Calculated properties

formula  space group  system  method  remark  result
ordered Hf<sub>0.5</sub>Zr<sub>0.5</sub>O<sub>2</sub>  P2<sub>1</sub>, No. 4  Be<sub>Hf</sub> defect, ordered alloy  DD-RSH-CAM  this charge state isn't settled  d<sub>min</sub>(Be–O), q = +4 1.58 angstrom; displacement of Be from the lattice site in charge state +4 0.86 angstrom; d<sub>min</sub>(Be–O), q = +2 1.68 angstrom; displacement of Be from the lattice site in charge state +2 0.76 angstrom; d<sub>min</sub>(Be–O), q = +1 1.58 angstrom; displacement of Be from the lattice site in charge state +1 1.01 angstrom
Zn/La co-doped BaZrO<sub>3</sub> perovskite (1 Zn replacing Zr and 2 La replacing Ba per 8 f.u.)  -  stress-free P1 structure, lowest-energy arrangement identified  DD-PBE0 on r²SCAN+rVV10 geometries  not checked against measurements  theoretical band gap E<sub>g</sub> 4.71 eV
Mg substituting for Mo at the (112)[1-10] symmetric tilt grain boundary in C11b MoSi2  -  one solute atom per 0.82 nm²  r²SCAN  not checked against measurements  E<sub>seg</sub> at the most stable segregation site, relative to a substitutional site in bulk MoSi<sub>2</sub> (negative if bound) -1.19 eV
reaction Rh(acac)(cod)* → Rh(cod)* + acac* on Rh(111) precovered with 15.9 Zn per nm²  -  1.57 nm² cell, acac: acetylacetonate, cod: 1,5-cyclooctadiene  optB88-vdW//rev-vdW-DF2  the same calculation in rev-vdW-DF2 missed its lab check on clean surfaces' barriers; it binds differently on the clean surface; the clean surface's value is doubtful  change in transition-state energy from the clean surface, with both energies relative to the gas 1.57 eV
Mo(110)/a-Al<sub>2</sub>O<sub>3</sub>/Mo(110) MIM structure with 6.2 added oxygen atoms per nm²  -  Ti on Al's site (2.3 Å into the amorphous Al2O3 from the electrode's outer plane; nearest its centre are Ti at 0.0 Å, O at 1.9 Å and O at 2.0 Å) in a stack  PBEsol on r²SCAN geometries  atoms' shifts narrowly missed their lab check; one small model of the interface; the stack has a lower, rebuilt form; includes a wider rearrangement of the stack; atoms move off their sites  change in initial-state O 1s binding energy caused by the defect at one atom 1.9 Å from its centre -0.54 eV; defect-induced O 1s XPS binding energy shift in the initial-state approximation for an atom located 2.0 Å from the center of the defect, ranked 3rd of the 3 types there in descending order of value 0.29 eV; defect-induced chemical shift of the oxygen 1s binding energy (initial state, one atom, 2nd highest value among 3 environments at 2.0 Å from the defect centre) 0.35 eV; defect-induced O 1s XPS binding energy shift in the initial-state approximation for the one atom of the highest-valued of 3 types located 2.0 Å from the center of the defect 0.50 eV; change in initial-state Mo 3d binding energy caused by the defect at one atom 2.8 Å from its centre 0.25 eV; change in initial-state Al 2p binding energy caused by the defect at one atom 3.0 Å from its centre 0.05 eV
TiSi<sub>2</sub> thermal ALD using Ti(C<sub>6</sub>H<sub>6</sub>)<sub>2</sub> as the first precursor and SiH<sub>3</sub>Cl as the second, on the Si/Ti-terminated C54-TiSi<sub>2</sub>(131) substrate (a < b < c)  -  doses: 10 Pa for 2 s then 100 Pa for 10 s, with 5 s purges  a mean-field microkinetic model on r²SCAN+rVV10//rev-vdW-DF2 (worse than guessing on published processes)  this model missed its lab check; the model has no sink for the precursor's carbon, so any that stays limits growth; saturation is unsure, as dense layers rebuild the surface; no growth of TiSi2, with solid SiC favoured; that may be false, as this functional puts deposition too far uphill  net areal density of Si atoms added per cycle at 100 °C 0.00 atoms/nm²; net areal density of Ti atoms added per cycle at 100 °C 0.00 atoms/nm²; net areal density of Si atoms added per cycle at 200 °C 0.00 atoms/nm²; net areal density of Ti atoms added per cycle at 200 °C 0.00 atoms/nm²; net areal density of Si atoms added per cycle at 300 °C 0.00 atoms/nm²; net areal density of Ti atoms added per cycle at 300 °C 0.00 atoms/nm²
reaction 5 TiCpCl3(g) + 21 SiH3Cl(g) → Ti5Si3(s) + 5 CpH(g) + 18 SiH2Cl2(g) + 11 H2(g)  -  -  r²SCAN+rVV10//rev-vdW-DF2  this method missed its lab check, putting depositions too far uphill  ΔE<sub>elec</sub> of reaction 5.42 eV; Gibbs free energy of reaction at 200 °C and 1 bar partial pressure of each gas 1.02 eV; Gibbs free energy of reaction at 300 °C and 1 bar partial pressure of each gas 0.14 eV; Gibbs free energy of reaction at 400 °C and 1 bar partial pressure of each gas -0.73 eV
antipolar orthorhombic (Pbca) ZrO2 with Lu on 6.25% of the cation sites and compensating vacancies on 1.56% of the O sites  -  clamped to the polar phase's (001) plane at +2% biaxial strain, in its own lowest orientation, one quasi-random Zr30Lu2O63 cell  r²SCAN+rVV10  -  Q<sub>Bader</sub>(Lu), mean 2.21 e; Q<sub>Bader</sub>(Zr), mean 2.69 e; Q<sub>Bader</sub>(O), mean -1.35 e
the second intermediate in the aqueous cleavage of the Zr-O bond of ZrF3-OSi(OH)3 (a cluster model of a silicate of Zr) by HF with H3O⁺  -  3 further explicit waters, etchant at 1 mol/L, its parts already together, a path on which the metal first binds the new group; at this point: with the bond whole and a new group other than water on the metal  ωB97M-V/SMD//B3LYP-D4  -  Zr(central)–O(leaving) Wiberg index 0.77; IAO charge on the central Zr atom 1.87 e; IAO charge on the leaving O -0.94 e
amorphous In-Ga-O with In:Ga = 1:1  -  O atom (bonded to 2 In and 2 Ga; 2.23 Å from the defect) at an O vacancy (charge +2; the missing O was bonded to 1 In and 2 Ga; nearest metals In at 2.2 Å, Ga at 2.4 Å, Ga at 2.8 Å, In at 2.9 Å and In at 3.4 Å)  r²SCAN  such values missed their lab check; a learned potential made the glass; includes a lasting rearrangement of the glass  ¹⁷O NMR quadrupolar coupling parameter C_Q -2.63 MHz; EFG asymmetry parameter η 0.77
the aqueous equilibrium [Cr(C2O4)(H2O)4]⁺ + C2O4²⁻ ⇌ [Cr(C2O4)2(H2O)2]⁻ + 2 H2O  -  ligand, in any protonation state: oxalate  r²SCAN-D4/SMD//B3LYP-D4 with 12 explicit outer waters  the same calculation in ωB97M-V/SMD missed its lab check; the method's mean absolute error on like measurements is 2.9 log units  decadic logarithm of the complexation constant at 25 °C 11.5
bare Ni(111) substrate  -  ordered monolayer of the carboxylic acid C7HF5O2 (R-COOH → RCOO* + ½ H2, R = pentafluorophenyl), packing density 3.21 molecules/nm², 2 per supercell  rev-vdW-DF2  -  avg. no. of bonds to substrate 2 per molecule; mean bonding distance between oxygen in the molecule and nickel in the surface 1.93 angstrom